With r2SCAN+rVV10, we obtain for AlN in the flat-layer P6_3/mmc-type hexagonal structure (planarity imposed), 50% of cation sites occupied by Y (stress-free, one quasi-random Al24Y24N48 cell) an average Bader charge of Al of 2.47 e, an average Bader charge of Y of 1.97 e and an average Bader charge of N of -2.22 e.
Calculations on Zn-Ti co-doped wurtzite AlN with 25% Zn and 25% Ti on the cation sites (stress-free, one quasi-random Al24Zn12Ti12N48 cell) with r2SCAN+rVV10 yield an average Bader charge of Al of 2.50 e, an average Bader charge of Zn of 1.12 e, an average Bader charge of Ti of 2.03 e and an average Bader charge of N of -2.04 e.
With r2SCAN+rVV10, we obtain for w-Al0.75Sc0.25N:La with La at 8.33% of cation sites ((0001) film at +2% biaxial strain, one quasi-random Al32Sc12La4N48 cell) an average Bader charge of Al of 2.48 e, an average Bader charge of La of 1.81 e, an average Bader charge of Sc of 1.89 e and an average Bader charge of N of -2.28 e.
Calculations on wurtzite Al0.67Sc0.33N with Ca on 12.5% of the cation sites and compensating vacancies on 4.17% of the N sites (stress-free, one quasi-random Al26Sc16Ca6N46 cell) with r2SCAN+rVV10 yield an average Bader charge of Al of 2.48 e, an average Bader charge of Sc of 1.88 e, an average Bader charge of Ca of 1.43 e and an average Bader charge of N of -2.24 e.
Calculations on AlN in the NaCl (B1) structure containing 4.17% magnesium and 4.17% hafnium on the metal sites (stress-free, one quasi-random Al44Mg2Hf2N48 cell) with r2SCAN+rVV10 yield an average Bader charge of Al of 2.54 e, an average Bader charge of Hf of 2.41 e, an average Bader charge of Mg of 1.71 e and an average Bader charge of N of -2.50 e.
Calculations on AlN in the flat-layer P6_3/mmc-type hexagonal structure (planarity imposed), 8.33% of cation sites occupied by La (clamped to the wurtzite phase's (0001) plane at 0% biaxial strain, one quasi-random Al44La4N48 cell) with r2SCAN+rVV10 yield an average Bader charge of Al of 2.51 e, an average Bader charge of La of 1.77 e and an average Bader charge of N of -2.45 e.
With r2SCAN+rVV10, we obtain for Li-V co-doped wurtzite AlN with 4.17% Li and 4.17% V on the cation sites (stress-free, one quasi-random Al44Li2V2N48 cell) an average Bader charge of Al of 2.50 e, an average Bader charge of Li of 0.87 e, an average Bader charge of V of 2.02 e and an average Bader charge of N of -2.41 e.
Calculations on Y-doped rocksalt Al0.83Sc0.17N with 4.17% of the cation sites substituted (stress-free, one quasi-random Al38Sc8Y2N48 cell) with r2SCAN+rVV10 yield an average Bader charge of Al of 2.53 e, an average Bader charge of Sc of 1.89 e, an average Bader charge of Y of 1.96 e and an average Bader charge of N of -2.40 e.
With r2SCAN+rVV10, we obtain for wurtzite AlN with Lu on 4.17% of the cation sites (stress-free, one quasi-random Al46Lu2N48 cell) an average Bader charge of Al of 2.50 e, an average Bader charge of Lu of 1.93 e and an average Bader charge of N of -2.47 e.
With r2SCAN+rVV10, we obtain for Mg-doped rocksalt Al0.75Sc0.25N with 12.5% cation substitution and charge-compensating vacancies on 4.17% of the nitrogen sites (stress-free, one quasi-random Al30Sc12Mg6N46 cell) an average Bader charge of Al of 2.52 e, an average Bader charge of Sc of 1.88 e, an average Bader charge of Mg of 1.70 e and an average Bader charge of N of -2.35 e.
Calculations on tetragonal (P42/nmc) Hf0.5Zr0.5O2 with Al on 12.5% of the cation sites and compensating vacancies on 3.12% of the O sites (clamped to the polar phase's (001) plane at +2% biaxial strain, in its own lowest orientation, one quasi-random Hf14Zr14Al4O62 cell) with r2SCAN+rVV10 (remark: the tetragonal cell is distorted, and is tetragonal only on average) yield an average Bader charge of Al of 2.58 e, an average Bader charge of Hf of 2.73 e, an average Bader charge of Zr of 2.69 e and an average Bader charge of O of -1.39 e.
With r2SCAN+rVV10, we obtain for rock salt AlN with Er on 16.7% of the cation sites (stress-free, one quasi-random Al40Er8N48 cell) an average Bader charge of Al of 2.52 e, an average Bader charge of Er of 1.91 e and an average Bader charge of N of -2.42 e.
Calculations on P21/c HfO2 co-doped with 3.12% Al on the cation sublattice and 1.56% F on the anion sublattice (stress-free, one quasi-random Hf31AlO63F cell) with r2SCAN+rVV10 yield an average Bader charge of Al of 2.60 e, an average Bader charge of Hf of 2.72 e, an average Bader charge of O of -1.37 e and an average Bader charge of F of -0.84 e.
Calculations on zinc blende AlN co-doped with 12.5% Ca and 12.5% Ti on the cation sites (stress-free, one quasi-random Al36Ca6Ti6N48 cell) with r2SCAN+rVV10 yield an average Bader charge of Al of 2.48 e, an average Bader charge of Ti of 2.01 e, an average Bader charge of Ca of 1.42 e and an average Bader charge of N of -2.29 e.
With r2SCAN+rVV10, we obtain for w-Al0.75Sc0.25N:Ga with Ga at 25% of cation sites (stress-free, one quasi-random Al24Sc12Ga12N48 cell) an average Bader charge of Al of 2.49 e, an average Bader charge of Ga of 1.65 e, an average Bader charge of Sc of 1.89 e and an average Bader charge of N of -2.13 e.
Calculations on (Al, Si)-codoped Pbcn HfO2 with 6.25% Al and 3.12% Si on the cation sublattice and 1.56% compensating vacancies on the O sublattice (stress-free, one quasi-random Hf29Al2SiO63 cell) with r2SCAN+rVV10 yield an average Bader charge of Al of 2.60 e, an average Bader charge of Hf of 2.73 e, an average Bader charge of Si of 3.32 e and an average Bader charge of O of -1.39 e.
Calculations on AlN in the flat-layer P6_3/mmc-type hexagonal structure (planarity imposed), with Ca on 4.17% and Ti on 4.17% of cation sites (stress-free, one quasi-random Al44Ca2Ti2N48 cell) with r2SCAN+rVV10 yield an average Bader charge of Al of 2.52 e, an average Bader charge of Ca of 1.38 e, an average Bader charge of Ti of 2.07 e and an average Bader charge of N of -2.46 e.
Calculations on Al0.67Sc0.33N in the flat-layer P6_3/mmc-type hexagonal structure (planarity imposed), 16.7% of cation sites occupied by Ga (stress-free, one quasi-random Al24Sc16Ga8N48 cell) with r2SCAN+rVV10 yield an average Bader charge of Al of 2.51 e, an average Bader charge of Sc of 1.88 e, an average Bader charge of Ga of 1.69 e and an average Bader charge of N of -2.16 e.
With r2SCAN+rVV10, we obtain for tetragonal HfO2:Al,Ta (P42/nmc, 6.25% Al and 6.25% Ta relative to all cations) (clamped to the polar phase's (001) plane at +2% biaxial strain, in its own lowest orientation, one quasi-random Hf28Al2Ta2O64 cell) (remark: the tetragonal cell is distorted, and is tetragonal only on average) an average Bader charge of Al of 2.59 e, an average Bader charge of Hf of 2.73 e, an average Bader charge of Ta of 3.04 e and an average Bader charge of O of -1.37 e.
Calculations on B-doped rocksalt AlN with 6.25% of the cation sites substituted (stress-free, one quasi-random Al45B3N48 cell) with r2SCAN+rVV10 yield an average Bader charge of Al of 2.54 e, an average Bader charge of B of 2.26 e and an average Bader charge of N of -2.53 e.
Calculations on AlN in the flat-layer P6_3/mmc-type hexagonal structure (planarity imposed), 33.3% of cation sites occupied by In (clamped to the wurtzite phase's (0001) plane at -1% biaxial strain, one quasi-random Al32In16N48 cell) with r2SCAN+rVV10 yield an average Bader charge of Al of 2.50 e, an average Bader charge of In of 1.61 e and an average Bader charge of N of -2.20 e.
With r2SCAN+rVV10, we obtain for wurtzite AlN with Dy on 8.33% of the cation sites (stress-free, one quasi-random Al44Dy4N48 cell) an average Bader charge of Al of 2.50 e, an average Bader charge of Dy of 1.88 e and an average Bader charge of N of -2.44 e.
With r2SCAN+rVV10, we obtain for wurtzite AlN with Sc on 16.7% of the cation sites ((0001) film at -3% biaxial strain, one quasi-random Al40Sc8N48 cell) an average Bader charge of Al of 2.50 e, an average Bader charge of Sc of 1.87 e and an average Bader charge of N of -2.39 e.
With r2SCAN+rVV10, we obtain for 6.25 cat.% Al + 3.12 cat.% Ce co-doped tetragonal ZrO2 (P42/nmc) with compensating O vacancies on 1.56% of O sites (stress-free, one quasi-random Zr29Al2CeO63 cell) an average Bader charge of Al of 2.58 e, an average Bader charge of Zr of 2.69 e, an average Bader charge of Ce of 2.41 e and an average Bader charge of O of -1.36 e.